{"formula": "O dangling bond (backed by one Si) with added H near the interface of amorphous SiO2 on monolayer MoS2", "case": "0.8 Å from interface 2 on the amorphous SiO2 side", "xc": "HSE06+D3(BJ)", "remark": "one site in one model; includes a wider rearrangement of the stack; a lower structure may be missing; this method missed its lab check", "binding energy (positive if bound) relative to interstitial H 5.1 Å into the amorphous SiO2 (Fermi level at the VBM of monolayer MoS2) [eV]": 1.73}